Simulation summary

LDA run on Co1 Fe1 Ta4 (space group I422, #97) finished: N(E) within ~0.4 eV of EF = 1.054 states/eV per atom
PBEsol run on Ni3 Sb1 (space group P6₃/mmc, #194) finished: N(E) within ~0.4 eV of EF = 0.799 states/eV per atom
r2SCAN+D3(BJ)-ATM run on C1 P1 Y10 (space group R3̄m, #166), superlattice with 2/2 periodicity finished: N(E) within ~0.4 eV of EF = 1.206 states/eV per atom
PBEsol run on Ag1 Au1 C2 O6 (space group R32, #155), superlattice with 2/2 periodicity finished: N(E) within ~0.4 eV of EF = 0.502 states/eV per atom
HSE06 run on Ca2AgMg (space group P21/m) finished: N(E) within ~0.4 eV of EF = 0.618 states/eV per atom
WC run on Cr1 Fe1 Pt6 (space group P4/mmm, #123), superlattice with 1/1 periodicity finished: N(E) within ~0.4 eV of EF = 1.131 states/eV per atom, spin polarisation near the Fermi level = 18.61 %, largest local magnetic moment (spin contribution) = 3.341 μ_B
revTPSS run on Pd5 Ru1 (space group Cmmm, #65) finished: N(E) within ~0.4 eV of EF = 1.549 states/eV per atom
LDA run on MnFePt2Ni4 (space group P-4m2), 1 + 1 superlattice finished: N(E) within ~0.4 eV of EF = 1.349 states/eV per atom, spin polarisation near the Fermi level = -7.74 %, largest local magnetic moment (spin contribution) = 3.248 μ_B
TM run on Co4 Cu1 Rh1 Ti2 (space group P4/mmm, #123), superlattice with 1/1 periodicity finished: N(E) within ~0.4 eV of EF = 0.925 states/eV per atom, spin polarisation near the Fermi level = -40.71 %, largest local magnetic moment (spin contribution) = 0.900 μ_B
LDA (VWN) run on B1 C1 Sc6 (space group P2/m, #10), superlattice with 1/1 periodicity (remark: doubtful: the average over energy may be far from the value at the Fermi level itself, and can even change the other way) finished: N(E) within ~0.4 eV of EF = 1.253 states/eV per atom
r2SCAN run on Au1 Pt3 (space group Pm3̄m, #221) (remark: doubtful) finished: N(E) within ~0.4 eV of EF = 1.059 states/eV per atom
LDA (VWN) run on Ge1 Nb1 O4 (space group P4̄2₁m, #113), superlattice with 2/2 periodicity finished: N(E) within ~0.4 eV of EF = 0.304 states/eV per atom